## fluorinated α-Al2O3 (0001) surface with an F coverage of 10.2 nm⁻², ligand transfer F* + Ga(CH3)3 → CH3* + GaF(CH3)2, which hands CH3 to a top Al atom (originally bonded to 2 O and 2 F), 1.37 nm² cell
rev-vdW-DF2//r²SCAN+rVV10 results
remark: not checked against measurements; a ligand has nearly transferred in the adsorbed state; the starting site has a lower form
initial-state adsorption energy E_ads (negative values indicate binding): -0.83 eV

## otherwise H-covered 4H-SiC(000-1) with bilayer steps, reaction BH2* → BH* + H* (decomposition of an adsorbed fragment; the group's H moves to a surface Si atom that is two bonds from its site) at two neighbouring atoms of a step's edge (Si-BH2 and bare Si), 2.62 nm² cell
ωB97M-V//r²SCAN+rVV10 with a CCSD(T) cluster correction results
remark: not checked against measurements
reaction energy (negative = exothermic): 0.39 eV

## intermediate of the gas-phase ligand exchange Ni(EtCp)2 + AlCl3 → Ni(EtCp)Cl + Al(EtCp)Cl2, triplet, with both the old and the new bonds
ωB97X-D3(BJ) results
ΔS with respect to the free reactants at 298 K and 1 bar: -178.4 J/(mol K)
sum of Hirshfeld atomic charges Σq over the fragment from reactant 1: 0.24 e
net spin population (α − β) on the first reactant moiety: 1.93

## luzonite Ga0.75Al0.25As (space group P-43m), Pd dopant on a Ga site, an ordered alloy, with the pure elements as reservoirs
rev-vdW-DF2 with HSE06 band edges results
remark: not checked against measurements
formation energy with the Fermi level at midgap: 1.92 eV
most stable charge state with the Fermi level at midgap: -1 e

## Si2H6* → 2 SiH3* over F-covered, Si-terminated TaSi2(10-12) at an F density of 15.7 nm⁻², 1.53 nm² cell
harmonic transition-state theory on rev-vdW-DF2 results
remark: this method missed its lab check on clean surfaces' barriers; the surface itself rearranges; the layer rearranges into a lower form than its reference; it may split as it lands; the layer has a lower arrangement that the search missed; the barrier may be too high, as the path starts above the reactants' lowest state; counts from the reactant's rearranged layer; the top may be too high, as its layer is in a higher form than the reactant's; the search may have missed a lower arrangement of the layer; may include a further rebuilding of the surface; a lower path, on which other bonds change too, may exist
log10 of the forward rate coefficient in s⁻¹ at 200 °C: -6.6
log10 of the forward rate coefficient in s⁻¹ at 300 °C: -3.3
log10 of the forward rate coefficient in s⁻¹ at 400 °C: -1.1

## Ba/Mo-codoped HfO2 in the antipolar Pbca phase, 6.25 cation% Ba and 6.25 cation% Mo, stress-free, one quasi-random Hf28Ba2Mo2O64 cell
r²SCAN+rVV10 results
mean Bader charge on Ba atoms: 1.54 e
mean Bader charge on Hf atoms: 2.72 e
mean Bader charge on Mo atoms: 2.85 e
mean Bader charge on O atoms: -1.33 e

## monolayer NbOI2 in the NbOI2-type structure, at +1% biaxial strain, relaxed from a polar start
LDA results
remark: not checked against measurements
E_VBM − E_vac (top side): -5.398 eV
conduction band edge Ec relative to the vacuum level on the upper side: -4.781 eV

## ordered AlSb0.125As0.875 (space group F-43m), K interstitial, an ordered alloy
HSE06 results
remark: a lower state may be missing; this method missed its lab check
upper limit of the stable charge-state range: 1 e
minimum stable charge state: 0.00 e

## the aqueous cleavage of the Ga-N bond of Ga(OH)2(H2O)-NHGa(OH)2(H2O) (a cluster model of GaN) by oxalic acid, 3 further explicit waters, etchant at 1 mol/L, a path on which the metal first binds the new group
ωB97M-V/C-PCM//B3LYP-D4 results
remark: this method missed its lab check; the change with temperature is unreliable; rough, as its top isn't a saddle; the metal has fewer neighbors than in many solids, so may react far more easily than its film; the metal may hold too few waters; ωB97M-V's barriers on metals are below measured ones; forms with a further bridge, which can be much lower, were left out
decadic logarithm of the Eyring–Polanyi rate per bond in s⁻¹ at 80 °C with etchant at 1 mol dm⁻³: 1.4

## InGaZnO4 (space group P2/m), Ga on Zn's site next to a vacancy of In, with its cations ordered, on the In site with 6 O neighbours at a mean 2.19 Å, net spin 2 μB at charge 0 and 1 μB at charge -1
HSE06 results
remark: one charge is never the lowest (negative U); the same atoms are lower as another defect; from an extrapolated curve; such values missed their lab check
energy released on relaxing charge state 0 from the equilibrium geometry of charge state -1 to its own: 1.11 eV
S (q = 0, from the q = -1 geometry): 37

## RuAl (ruthenium aluminide) (space group Pm-3m), N interstitial paired with a vacancy on the Ru sublattice
r2SCAN results
defect relaxation volume (216-site supercell): 5.6 Å3
d_min(defect–Al): 1.82 Å
N–vacancy-centre distance: 2.16 Å
Bader charge of the N defect atom: -1.74 e

## bare (111)-oriented palladium surface, N atom (in NH2; bonded to 2 H, and to 2 Pd of the surface; one of 2 alike) of the adsorbed product of the step N2H4 → NH2* + NH2* (N2H4 dissociates at its N-N bond), coverage 0.95 per nm²
r²SCAN on r²SCAN+rVV10 geometries results
remark: the product may have lower forms
atoms-in-molecules (AIM) charge on N in the ground state: -1.07 e
Bader charge of N with the core hole (hole charge included): -1.18 e
change in adsorbate Bader electron population from the ground state to the core-hole state (overestimates electron transfer): 0.70

## TiN/o-Hf0.5Zr0.5O2/TiN stack in short circuit ((001)-oriented Pca2_1 film, Ti-terminated (111) electrodes), 8 cation planes thick, ordered alloy, rock-salt TiN strained to fit the film, single domain, polarization counted from cubic fluorite, with Sn in place of all the outermost cations at its top interface, at the bottom electrode
RPBE on r²SCAN+rVV10 geometries results
remark: the same calculation in r2SCAN+rVV10 missed its lab check; an interface reacted; includes any change in the interface's bonding
change in electron Schottky barrier height on polarization reversal (P away from minus toward the electrode): 0.34 eV

## AlI3 adsorbed on Al-terminated NiAl(100)
detailed balance with unit sticking on RPBE//rev-vdW-DF2 results
remark: the same calculation in rev-vdW-DF2 missed its lab check on binding energies; some starts fell apart, so it may be short-lived
log10 k_des (s⁻¹) at 200 °C: -2.1
log10 k_des (s⁻¹) at 300 °C: 1.1
log10 k_des (s⁻¹) at 400 °C: 3.3

## SiO2 on (1-100)-oriented SiC (4H polytype), C atom (bonded to 3 Si at 1.79 to 1.81 Å; 2.8 Å from the defect's centre; 0.8 Å into the 4H-SiC from the interface) at C on Si's site (charge -1; spin moment 1 μB; 2.3 Å into the 4H-SiC from the interface) in a stack
HSE06 results
remark: one small model of the interface
q_IAO(C) in the ground state: -1.24 e

## product complex of the gas-phase oxygen transfer WCp2 + N2O → WOCp2 + N2, triplet
PW6B95-D3(BJ)//ωB97X-D3(BJ) results
remark: not checked against measurements; strong spin-orbit coupling is left out
ΔH_298 with respect to the isolated reactants: -264.5 kJ/mol

## Mo(CH3NCH2)(N(CH3)2) adsorbed on Mo/Si-terminated tetragonal MoSi2(110)
RPBE//rev-vdW-DF2 results
remark: the same calculation in rev-vdW-DF2 missed its lab check
E_form using solid Mo and CH4, NH3 and H2 gases as references: 5.06 eV

## zinc-blende GaP (space group F-43m), Hf on Ga's site, charge 0, spin 1/2, about D2 symmetry, nucleus: Ga with 4 P at 2.35 to 2.36 Å, 3.9 Å from the atom with the most spin, mean of 4 alike, the lower in isotropic coupling's size of 2 such
PBEsol on HSE06 geometries results
integrated spin magnetization in the atom's Voronoi volume: 0.005 electrons

## hydroxylated α-cristobalite SiO2(101) (single silanols, 4.9 OH/nm²), band of the O-H stretch of weakly hydrogen-bonded OH bonded to Si (3 modes per cell) at the reacting site before the step Mg-O-H* + HfCl4 → Mg-O-HfCl3* + HCl (earlier: MgCp2 binds at O-H and loses Cp as CpH, then H2O replaces the grafted group's Cp with OH, releasing CpH), 1.6 nm² cell
r²SCAN+rVV10 results
remark: such values missed their lab check in r2SCAN+rVV10; other bonds also changed, which the equation doesn't show
intensity-weighted mean harmonic frequency: 3658 cm⁻¹
harmonic band position after H → D exchange: 2665 cm⁻¹

## polar orthorhombic (Pca21) ZrO2 with Nd on 6.25% of the cation sites and compensating vacancies on 1.56% of the O sites, (001) film at 0% biaxial strain, one quasi-random Zr30Nd2O63 cell, uniform polarization reversal through the tetragonal structure
HSE06 on r²SCAN+rVV10 geometries results
remark: not checked against measurements
energy barrier for polarization reversal: 37.4 meV per formula unit

## P21/c monoclinic phase of HfO2 with Al dopants on 3.12% of cation sites and P co-dopants on 3.12%, stress-free, one quasi-random Hf30AlPO64 cell
HSE06 results
mean static relative permittivity at constant strain: 17.6
lowest principal clamped static permittivity ε^S: 15.2
intermediate principal static κ at fixed strain: 18.3
ε_max^S (static, largest principal value): 19.3

## diamond cubic Si (space group Fd-3m), Zn on Si's site next to interstitial Cr, charge -1, spin 5/2, about C3v symmetry
r²SCAN on HSE06 geometries results
total chromium spin population: 3.65 electrons
total silicon spin population: 1.30 electrons
total zinc spin population: 0.05 electrons

## the reaction MoF5* → MoF4* + F* on Mo(110) precovered with 10.7 Si per nm², 1.12 nm² cell
harmonic transition-state theory on r²SCAN+rVV10//rev-vdW-DF2 results
remark: the same calculation in rev-vdW-DF2 missed its lab check on clean surfaces' barriers; a ligand has nearly left the adsorbed molecule; may be too fast, as any rise to the separated fragments isn't counted
log10 of the forward rate coefficient in s⁻¹ at 200 °C: 11.6
log10 of the forward rate coefficient in s⁻¹ at 300 °C: 11.7
log10 of the forward rate coefficient in s⁻¹ at 400 °C: 11.8

## gaseous AlH2(iPr), name: dihydrido(isopropyl)aluminium
binary-encounter-Bethe (BEB) theory on G0W0 levels//ωB97X-D3(BJ) results
remark: not checked against measurements
70 eV total electron ionisation (EI) cross-section: 13.2 Å²
100 eV total electron ionisation (EI) cross-section: 12.5 Å²
200 eV total electron ionisation (EI) cross-section: 9.54 Å²
500 eV total electron ionisation (EI) cross-section: 5.42 Å²
1000 eV total electron ionisation (EI) cross-section: 3.24 Å²

## Y2Si2O7 glass, reaction Si-O + NH3 → Si-NH2 + H-O of one molecule with one Si-O bond, at one 1.64 Å bond picked as typical, with the attacked Si bonded to 4 O, and the leaving O to 1 Si and 2 Y at angles of 121° and 128° to the bond
PBE0-D3(BJ) on r²SCAN+rVV10 geometries results
remark: a learned potential made the glass; the highest of 4 saddles; the H passes by way of another atom; a higher saddle may lie on the way
computed electronic gap of the cell at k = 0 in the transition state (TS): 6.56 eV

## ZnF2 (110) surface, ligand transfer F* + AlCl(CH3)2 → Cl* + AlF(CH3)2, which hands Cl to a top Zn atom (originally bonded to 5 F; already with 1 Cl in place of as many F), 1.65 nm² cell
r²SCAN+rVV10 results
remark: other bonds change too; the product has a lower form
ΔE_ZPE for the reaction, from isolated reactants to isolated products: 0.01 eV

## oxidation of the Ge–Si bond in the SiGe cluster model Ge(OH)3-SiH3 by H2SO5 in aqueous solution, 3 further explicit waters, etchant at 1 mol/L, its parts already together, multistep oxidation
PBE0-D3(BJ)/SMD//B3LYP-D4 results
remark: this method missed its lab check
relative Gibbs energy of the pre-reactive complex (25 °C, separated reactants as zero): 2.3 kJ/mol
Gibbs energy of the first transition state relative to the separated reactants (Si-O forms, Ge-Si breaks and 2 H transfers, 25 °C): 66.1 kJ/mol
free energy of the bond-cleaved intermediate (no replacement group bound) with respect to the isolated reactants at 25 °C: -13.3 kJ/mol
Gibbs energy of the second transition state relative to the separated reactants (Ge-O forms, O-O breaks and 2 H transfers, 25 °C): 35.9 kJ/mol
Gibbs free energy of the product complex relative to the separated reactants at 25 °C: -425.8 kJ/mol

## C-type yttrium oxide, F dopant on an O site paired with a Hf dopant on an Y site, in its lowest form at each charge
HSE06 results
remark: the pair may not be bound; not checked against measurements
lowest principal elastic dipole moment at charge +2 and EF = Ev (positive sign: defect expands the lattice): -5.1 eV
intermediate principal double-force moment of the defect (elastic dipole, positive = expansive), charge +2, Fermi level at the top of the valence band: -4.7 eV
highest elastic dipole principal value for the defect with charge +2, Fermi level at the top of the valence band (expansion positive): -3.5 eV

## a free-standing (101) film of 6 cation layers cut from tetragonal (P42/nmc) Hf0.5Zr0.5O2, indexed on a 3.6 × 3.6 × 5.2 Å cell, Hf and Zr in alternate planes, bare, doped with 2 Sc for Hf and 1 O vacancy per 45 Å² cell, dopants in the second cation layer
LDA on r²SCAN+rVV10 geometries results
remark: not checked against measurements; the doped film is only metastable
solution energy of scandium for host + bixbyite Sc2O3 → Sc-doped host + monoclinic HfO2: -0.071 eV per Sc
ΔE_vac(doped) − ΔE_vac(undoped) with ΔE_vac taken as dopant-side face minus far face: -0.89 eV

## the reaction Al(CH3)I2* → Al(CH3)I* + I* on Al/Cu-terminated θ-CuAl2(101)
optB88-vdW//rev-vdW-DF2 results
remark: this method puts whole depositions too far uphill
reaction energy with each species adsorbed separately: -0.12 eV

## rutile cell of 16 TiO2 formula units with 1 Ti replaced with Lu and 1 H inserted interstitially, lowest arrangement found, stress-free, space group P1, the ideal rutile cell's axes a ≤ b, single domain at 0 K and fixed strain
LDA results
remark: the same calculation in r2SCAN+rVV10 missed its lab check; the rutile cell can't hold a distortion that may lower it; the cell is polar, so this may be a frozen ferroelectric's response; undoped rutile TiO2 comes out much too soft
average static permittivity ⟨εs⟩: 184
a-axis static dielectric constant: 128
static permittivity in the b direction: 157
static dielectric constant along c: 267

## acid hydrolysis of the Ge–O bond in the GeO2 cluster model Ge(OH)3-OGe(OH)3 by aqueous H3O⁺, 4 further explicit waters, etchant at 1 mol/L, associative path
LC-ωPBE-D3(BJ)/SMD//B3LYP-D4 results
remark: this method missed its lab check; in ωB97M-V/SMD it lies below a neighboring minimum, so is no barrier from that side; probably too high, as the hydronium must stay beside the bond
ΔG of TS2 vs. separated reactants (H transfer, 25 °C): 37.9 kJ/mol
relative Gibbs energy of the third transition state (hydrogen transfer, 25 °C, separated reactants = 0): 36.1 kJ/mol